transition-state theory on optB88-vdW//r2SCAN+rVV10 (no better than guessing on published processes) predicts that the initial uptake of MoCl5 with no inhibitor on bare molybdenum (110) vs. F-terminated amorphous Al2O3 (7.2 F per nm²) (precursor pressure of 10 Pa) (remark: r2SCAN+rVV10 missed its lab check on sticking probabilities; first steps on ideal surfaces, not a film's selectivity; one patch of a glass that a learned potential made; the limits are for a further step that takes 1 s or no time; the slab has a lower form; this approach missed its lab check on selectivity; uptake on Mo(110) may be too high; uptake on fluorinated Al2O3 may be too low) has a lower limit of the log₁₀ uptake-rate ratio, Mo(110) to fluorinated Al2O3, at 250 °C of 0.0, a lower limit of the log₁₀ uptake-rate ratio, Mo(110) to fluorinated Al2O3, at 400 °C of 0.0, a lower limit of the log₁₀ uptake-rate ratio, Mo(110) to fluorinated Al2O3, at 550 °C of 0.0, an upper limit of log10[r(Mo(110))/r(F-terminated Al2O3)] at 250 °C of 9.4, an upper limit of log10[r(Mo(110))/r(F-terminated Al2O3)] at 400 °C of 11.5 and an upper limit of log10[r(Mo(110))/r(F-terminated Al2O3)] at 550 °C of 12.8.